Computed values

Q: What does r²SCAN give for a W_{Pu} center in PuNi2Si2 (#139) (1 in every 8 substituted)?
A: The DOS near EF (about ±0.4 eV) is 0.875 states/eV per atom, the spin polarization P close to the Fermi level is -0.61 %, the total spin moment ms of the cell is 7.116 μB and the max. atomic spin moment ms is 4.918 μB.

Q: What does rMS-RPBEl give for a (110)-oriented surface of Ag4TeSe5 (#87) (slab thickness = 18.5 Å)?
A: The DOS near EF (about ±0.2 eV) is 0.483 states/eV per atom.